DFT results

r2SCAN+rVV10 predicts that a neutral V_{F} center (site 5 of 6) in barium rhodium fluoride BaRh2F12 (space group P-1) (pure-element reservoirs, 30-atom supercell) (remark: doubtful: it includes the strain energy of another functional's geometry) has a formation enthalpy of 2.89 eV.

r²SCAN predicts that a neutral Y_{V} center in scheelite-type YVO4 (pure-element reservoirs, 24-atom supercell) (remark: doubtful) has a formation enthalpy of 3.61 eV.

HSE06 gives a neutral V vacancy (site 2 of 3) in V6WMo (space group P4/mmm) (32-atom cell, from the pure elements) (remark: doubtful: it includes the strain energy of another functional's geometry) a formation enthalpy of 3.04 eV.

r²SCAN gives a neutral Mo-on-Ti antisite in TiMo3S6Se2 (space group Pmm2) (48-atom cell, from the pure elements) (remark: doubtful: it includes the strain energy of another functional's geometry) a formation enthalpy of 0.67 eV.

PBEsol gives a neutral V_{Br} center (23-fold site) in Sr7H12Br2 (space group P-6) (pure-element reservoirs, 63-atom supercell) (remark: doubtful: a label or description may not fit the structure that was computed) a formation enthalpy of 4.02 eV.

r²SCAN predicts that a neutral V_{Ti} center (site 1 of 3) in zirconium titanium niobium nitride Zr2Ti3NbN6 (space group Pmm2) (pure-element reservoirs, 48-atom supercell) has a formation enthalpy of 2.20 eV.

AM05 predicts that a neutral Al_{In} center (site 2 of 4) in indium aluminum antimonide In7AlSb8 (space group Amm2) (pure-element reservoirs, 32-atom supercell) (remark: doubtful: it includes the strain energy of another functional's geometry) has a formation enthalpy of -0.01 eV.

PBEsol gives a neutral H interstitial in SnSb3 (space group Pmm2) (32-atom cell, Sn-rich) (remark: doubtful: it relaxed to a cell whose proportions differ from the given one's by over 8%) a formation enthalpy of 0.91 eV.

MACE-MPA-0 (machine-learned potential) predicts that a neutral O interstitial in Au3Ag7Sn (space group P3m1) (33-atom cell, from the pure elements) has a formation enthalpy of -0.65 eV.

HSE06 gives a neutral V_{Li} center in a sheet of lithium zinc chloride LiZnCl3 (pure-element reservoirs, 40-atom supercell) (remark: doubtful: it includes the strain energy of another functional's geometry) a formation enthalpy of 5.63 eV.

PET-OMat-S (machine-learned potential) gives a neutral V_{Mg} center (site 1 of 2) in magnesium hafnium titanium nitride Mg3HfTi2N6 (space group C2/m) (pure-element reservoirs, 48-atom supercell) a formation enthalpy of 4.89 eV.

SevenNet-0 (machine-learned potential) gives a neutral Zn-on-Se antisite (next to 1 Cd and 3 Mg) in Mg2CdZn2Se5 (space group P1) (30-atom cell, from the pure elements) a formation enthalpy of 3.60 eV.

r²SCAN gives a neutral Ta vacancy (8-fold site) in Ta3W4 (space group I4/mmm) (35-atom cell, Ta-rich) a formation enthalpy of 5.24 eV.

HSE06 gives a neutral S vacancy (5-fold site) in CsPS3 (space group Immm) (40-atom cell, from the pure elements) (remark: doubtful: it includes the strain energy of another functional's geometry) a formation enthalpy of 0.95 eV.

PBEsol predicts that a neutral V_{C} center (site 2 of 3) in hafnium tantalum carbide Hf3Ta2C5 (space group C2/m) (pure-element reservoirs, 30-atom supercell) has a formation enthalpy of 0.77 eV.

r2SCAN+D3(BJ)-ATM predicts that a neutral V_{Ba} center (9-fold site) in barium iridium oxide Ba8IrO2 (space group P-1) (pure-element reservoirs, 33-atom supercell) has a formation enthalpy of 1.87 eV.